Q: What does r²SCAN give for hydrogen interstitial (H_i) in a-InGaZnO₄ quenched at a rate of 3 K/ps (charge state -1, OH group bound to Ga (1.85 Å) and Zn (2.02 Å) through O, H···O distance to the next O 2.01 Å) (remark: a learned potential made the glass; this method's wavenumbers just missed their lab check)?
A: The harmonic O-H stretch wavenumber is 3438 cm-1, the O-H bond length is 0.980 Å and the Bader charge of H is 0.62 e.